Calculated properties

Compound; System; Theory; Remark; Thermodynamic threshold energy at 0 K [eV]
gas-phase dissociative ionization e⁻ + Ir(iPr-amd)(C2H4) → Ir(C2H4) + iPr-amd⁺ (rearranged) + 2 e⁻; iPr-amd: N,N'-diisopropylacetamidinato; ωB97M-V//ωB97X-D3(BJ); not checked against measurements; 9.24
gas-phase dissociative ionization e⁻ + Mn(OH)(hfac) → Mn(OH)⁺ + hfac + 2 e⁻; hfac: hexafluoroacetylacetonato; ωB97M-V//ωB97X-D3(BJ); not checked against measurements; 12.09